First-principles data

Crystal & Space group & Theory & Incompressibility [GPa] \\
\hline
YSc4InN6 (yttrium scandium indium nitride) & No. 156 & DFT (PBEsol) & 199 \\